First-principles data

With MS-B86bl, we obtain for ordered SrHf0.5Zr0.5O3 in I4/m (remark: doubtful: the cell and its end members may not have kept one structure) an energy of mixing from SrHfO3 and SrZrO3 in the I4/mcm structure of 0.120 meV/atom.